Calculated properties

At the DFT-PBE level, the (11-20) surface plane of intermetallic Co2GaAl2 (No. 156) (6.0 Å film) shows a work function of 4.58 eV. At the DFT-PBE level, the (110) surface plane of intermetallic MnFeNi2 (No. 47) (4.2 Å film) shows a work function of 4.51 eV.